Calculated properties

the reaction SiH3N(CH3)2* → SiH2N(CH3)2* + H* on Si-terminated PtSi(011) (axes b < a < c) by RPBE//rev-vdW-DF2 (remark: DFT didn't follow the whole path) => activation barrier relative to the adsorbed reactant 0.47 eV, transition-state energy relative to the gas-phase reactant 0.17 eV